DFT results

crystal; space group; case; functional; ionization potential (IP) [eV]
BaCa2Br6; P-31m; (11-20) surface, 14.7 Å film; vdW-DF2; 7.2
(110)-oriented monoclinic Bi3CuO6 surface; P2/m; 6.3 Å slab; r2SCAN+D4; 5.3